At the optB88-vdW//r2SCAN+rVV10 level, the reaction O-H* + HfCp2Me2 → O-Hf(C5H5)2Me* + CH4 (HfCp2Me2 = bis(cyclopentadienyl)dimethylhafnium) at a full inhibitor layer of (dimethylamino)trimethylsilane (bound by SiMe3(NMe2) + H* → SiC3H9* + C2H7N; 2.8 per nm²), less one molecule per cell, on amorphous SiO2 with 4.1 OH per nm² (1.45 nm² cell) (remark: not checked against measurements; one patch of a glass that a learned potential made; the slab has a lower form) shows a transition-state level, with the zero of energy at the separated reactants of 0.07 eV, an ETS − EIS, with the adsorbed state as initial state (IS) of 1.10 eV, an inhibitor-induced shift in transition-state energy (inhibited minus uninhibited surface, each at its best site) of 1.12 eV, a reaction energy before product desorption, relative to the separated reactants of -1.94 eV and an energy of the separated products relative to the separated reactants of -1.82 eV.
According to HSE06-D3(BJ)//r2SCAN+rVV10, the reaction N-H* + WCl5 → N-WCl4* + HCl at a full inhibitor layer of acetic acid (bound by AcOH + NH2* → C2H3O2* + NH3; 4.3 per nm²), less one molecule per cell, on a-Si3N4 surface bearing 4.3 NH2 groups and 4.3 NH groups per nm² (1.16 nm² cell) (remark: not checked against measurements; an unconfirmed saddle; its edge-sharing tetrahedra may be unusually reactive; one patch of a glass that a learned potential made; the slab has a lower form) has a transition-state level, with the zero of energy at the separated reactants of 0.04 eV, an ETS − EIS, with the adsorbed state as initial state (IS) of 1.34 eV and an inhibitor-induced shift in transition-state energy (inhibited minus uninhibited surface, each at its best site) of 1.81 eV.
According to rev-vdW-DF2//r2SCAN+rVV10, the reaction O-H* + MoO2Cl2 → O-MoO2Cl* + HCl at a full inhibitor layer of 2,2,6,6-tetramethyl-3,5-heptanedione (enol) (bound by Hthd + OH* → C11H19O2* + H2O; 1.8 per nm²), less one molecule per cell, on amorphous Al2O3 with 7.2 OH per nm² (1.11 nm² cell) (remark: not checked against measurements; one patch of a glass that a learned potential made; the slab has a lower form) has a transition-state level, with the zero of energy at the separated reactants of -0.80 eV, an ETS − EIS, with the adsorbed state as initial state (IS) of 0.66 eV, a reaction energy before product desorption, relative to the separated reactants of -1.16 eV and an energy of the separated products relative to the separated reactants of -0.79 eV.
At the r2SCAN+rVV10 level, the reaction HfCp(NMe2)3 → C11H22HfN3* + H* (by C-H scission; HfCp(NMe2)3 = (cyclopentadienyl)tris(dimethylamido)hafnium) at a full inhibitor layer of methanethiol (bound by MeSH → CH3S* + ½ H2; 6.3 per nm²) on clean Ru(0001) surface (1.57 nm² cell) (remark: not checked against measurements; an unconfirmed saddle; the inhibitors move aside, over an unknown barrier) shows a transition-state level, with the zero of energy at the separated reactants of 1.01 eV, an ETS − EIS, with the adsorbed state as initial state (IS) of 1.71 eV and an inhibitor-induced shift in transition-state energy (inhibited minus uninhibited surface, each at its best site) of 4.07 eV.
According to r2SCAN+rVV10, the reaction C3H9Si* + H2O → C3H10Si + OH* at a full inhibitor layer of chlorotrimethylsilane (bound by SiMe3Cl → SiC3H9* + Cl*; 2.0 per nm²) on bare W(110) (1.48 nm² cell) (remark: this method missed its lab check on layers' densities and losses; the products lie above the transition state) has a transition-state level, with the zero of energy at the separated reactants of -0.22 eV.